| crystal | symmetry | case | functional | result |
|---|---|---|---|---|
| Ca2Cu2Ga | Immm | (100) surface, 6.3 Å film | MACE-MPA-0 (machine-learned potential) | surface energy 0.74 J/m² |
| V3W | P4/mmm | neutral vacancy on the W sublattice, 32-atom simulation cell, W-rich chemical potentials | r2SCAN | formation energy 3.46 eV |
| TiNb3 | P4/mmm | Zr substituting for Ti, 1 in 8 | PBEsol | density of states within about 0.4 eV of the Fermi level 1.514 states/eV per atom |
| Cs3NbO8 | I-42m | - | HSE06 | computed widest gap near the Fermi level 4.671 eV; computed gap between filled and empty levels 4.671 eV |
| pyroxene CaZnGe2O6 (001) | - | 5.2 Å slab | HISS | electron affinity 3.15 eV |
| CoTeBr | C2/m | sheet, 2-layer stack | LDA | electron affinity 4.71 eV |
| Ir3Rh15Al16Ga2 | C2/m | far configuration | PET-OMat-S (machine-learned potential) | interaction energy of the pair (negative for attraction) 0.003 eV |
| Sc6AsP2Sb2Bi | C2/m | - | r2SCAN | mean distance from As to its 6 nearest neighbours 2.738 Å; mean distance from P to its 6 nearest neighbours 2.706 Å |